According to RPBE on r²SCAN+rVV10 geometries, a shorted capacitor of polar (Pca21) ZrO2 (111) between Ru(0001) electrodes (6 cation planes thick, hcp Ru strained to fit the film, abrupt single-domain model, polarization counted from cubic fluorite, with 1 O removed for each outermost cation at its top interface, at the bottom electrode) (remark: the same calculation in r2SCAN+rVV10 missed its lab check; includes any change in the interface's bonding) has a change in the interfacial barrier E<sub>C</sub> − E<sub>F</sub> on ferroelectric switching (P away from minus toward the electrode) of -0.25 eV.